Calculated properties

compound & symmetry & theory & result \\
\hline
CaCuAs & #187 & PBEsol & lowest optical phonon at the zone centre (negative if imaginary) 109.7 cm⁻¹ \\
ordered InAs0.2Sb0.8 & #82 & PBEsol & shear modulus (Hill average) 21.09 GPa; Young's modulus (Hill average) 54.71 GPa; elastic constant C11 68.57 GPa; elastic constant C12 30.49 GPa; elastic constant C13 35.59 GPa; elastic constant C33 63.92 GPa \\